First-principles data

1. cubic Al3Ag5Se6I2 (space group I-43m): r²SCAN+rVV10 net magnetization 0.00 μB per atom
2. orthorhombic AuK3O2 (space group Ibam): r2SCAN net magnetization 0.00 μB per atom
3. SrTe2O7 (space group P212121): r²SCANh net magnetization 0.00 μB per atom
4. cubic Ir17Ru10 (space group F-43m): PBEsol net magnetization 0.00 μB per atom
5. orthorhombic In2SeS2 (space group Pbcn): PBEsol net magnetization 0.00 μB per atom
6. orthorhombic ZrPbO4 (space group Cmmm): r2SCAN net magnetization 0.00 μB per atom
7. ferrocolumbite (Nb2FeO6): r2SCAN (remark: the magnetic order is undecided) net magnetization 0.44 μB per atom
8. Fe4BeGeB2 (space group I4/mcm): r2SCAN net magnetization 0.00 μB per atom
9. monoclinic LiGeO2F (space group P21/m): r²SCAN+rVV10 net magnetization 0.00 μB per atom
10. orthorhombic LaGe (space group Cmcm): r2SCAN net magnetization 0.00 μB per atom
11. La16Ir15AsO48 (space group P1): r²SCANh net magnetization 0.00 μB per atom
12. triclinic AlGaTbNdO6 (space group P-1): HSE06 (remark: 4f moments left out) net magnetization 0.00 μB per atom
13. orthorhombic HfGeSi (space group Cmcm): PBEsol net magnetization 0.00 μB per atom
14. TlTiTaO6 (space group P21/c): r²SCAN+U net magnetization 0.00 μB per atom
15. rhombohedral Fe3Te4 (space group R-3): r2SCAN (remark: the magnetic order is undecided) net magnetization 1.02 μB per atom
16. Ru4ZnSi3 (space group Im-3m): r2SCAN net magnetization 0.00 μB per atom